Simulation summary

[hybrid DFT (HSE06)] (100) Hf2Nb2CN2 surface in #44, slab thickness = 6.6 Å: work function = 2.83 eV
[DFT (LDA)] NbSnS2Se2 in C2/m, sheet, 1 layer: work function = 5.74 eV
[DFT (r2SCAN)] (010) ScPdAg surface in #63, slab thickness = 13.7 Å: work function = 4.13 eV
[r²SCAN+SOC] (100) V3Ru5 surface in #55, slab thickness = 13.0 Å: work function = 4.16 eV
[DFT-PBEsol] (110) Ge3Te4 surface in #12, slab thickness = 11.4 Å: work function = 4.72 eV
[DFT-PBEsol] (100) InGa2Sn surface in #129, slab thickness = 9.8 Å: work function = 3.94 eV
[DFT-PBEsol] MgSc3In2, (110) slab, ≈8 Å thick, In → Ga substitution at the outermost In sites: work function = 3.76 eV
[hybrid DFT (HSE06)] (101) Ba2Cu3BiO6 surface in #123, slab thickness = 7.3 Å: work function = 3.54 eV
[rev-vdW-DF2] (101) CaPd2Au4 surface in #139, slab thickness = 4.2 Å: work function = 5.33 eV
[r²SCAN+D3(BJ)] (111) IrPt3 surface in #221, slab thickness = 13.5 Å: work function = 5.70 eV
[DFT-PBEsol] (110) Hf2Pd3Ag surface in #99, slab thickness = 7.3 Å: work function = 4.35 eV
[DFT (r2SCAN)] (110) Ir5Rh surface in #38, slab thickness = 3.5 Å: work function = 5.03 eV
[hybrid DFT (HSE06)] (110) Y4ZnAl3 surface in #123, slab thickness = 7.5 Å: work function = 3.70 eV
[PBEsol+D3(BJ)] Ba4CaZn, (101) slab, ca. 8 Å thick, in the ordered crystal's own setting: work function = 2.42 eV
[DFT (r2SCAN)] (100) Ni2AuCu surface in #119, slab thickness = 3.7 Å (remark: doubtful): work function = 5.00 eV
[hybrid DFT (HSE06)] (001) TaPt2 surface in #139, slab thickness = 8.4 Å: work function = 5.48 eV